First-principles data

MgSnCSe in R3m, rhombohedral (uniaxial strain ∥ [11-20]: -2.4%, transverse dimensions constant) was studied in RPBE, where its E_strained − E_unstrained equals 3.664 meV per atom and its uniaxial stress σ (positive in tension) equals -2.132 GPa. Within GFN1-xTB (tight binding), Ga8PAs6Sb in Pmm2, orthorhombic (+2% biaxial strain parallel to (001), zero out-of-plane strain) is found to have an E_strained − E_unstrained of 7.391 meV per atom and an average in-plane stress (tensile positive) of 2.317 GPa.